Computed values

With r2SCAN meta-GGA, we obtain for the (10-10) surface of NiAs-type BaO (P63/mmc) (9.7 Å film) a surface energy σ of 0.7 J/m². Calculations on CoCu2In3 (C2/m) with r2SCAN+rVV10 yield a density of electronic states g(E) within roughly 0.4 eV on either side of the Fermi level of 0.375 states/eV per atom. Calculations on Sr3GeN3 (R-3) with DFT (PBEsol) (remark: doubtful: the gap is so narrow that the bands may be inverted) yield a CBM effective mass of 1.01 m_e. Calculations on a 2D sheet of AsS2 (C2, no. 5) (N = 2 layers) with rVV10 yield a CBM effective mass of 0.69 m_e. Calculations on a (11-20)-oriented NaBeSb surface (P63/mmc, no. 194) (8.3 Å thick film) with r2SCAN meta-GGA yield an ionization energy of 4.8 eV. Calculations on a slab cut parallel to the (100) plane of YScGa (thickness ≈ 8 Å, indices referred to the ordered cell, Cd substituted for the outermost Ga) with DFT (PBEsol) yield a work function Φ of 3.7 eV. Calculations on Y2ZrN3 (I4/mmm) with r2SCAN meta-GGA yield a density of electronic states g(E) within roughly 0.4 eV on either side of the Fermi level of 0.185 states/eV per atom. Calculations on Ge(N) in SrNbNO2 (Ima2, no. 46) (substitution level 1/6) with DFT (PBEsol) yield a substitution energy E_sub of 5.2 eV.